DFT results

1. 4H-SiC (#186), fluorine substitutional on carbon neighboring a beryllium substitutional on silicon, 4H polytype, charge -1, on the C site with 4 Si at 1.89 Å and the Si site with 4 C at 1.89 to 1.90 Å, atom: Be with 3 C at 1.81 to 1.86 Å and 1 F at 1.93 Å, part of the defect: DFT (r2SCAN) ground-state partial charge on beryllium from Bader analysis 1.65 e
2. wurtzite BeO (P63mc), B on Be's site next to a vacancy of O, charge +1, atom: Be with 3 O at 1.61 to 1.63 Å, 1.7 Å from the defect: DFT (r2SCAN) ground-state partial charge on beryllium from Bader analysis 1.68 e, shift in the QTAIM atomic charge of Be from its value in the defect-free crystal -0.04 e
3. zinc-blende GaAs (F-43m), Be on Ga's site next to interstitial H, charge 0, atom: Be with 3 As at 2.22 to 2.23 Å, part of the defect: DFT (r2SCAN) ground-state partial charge on beryllium from Bader analysis 1.55 e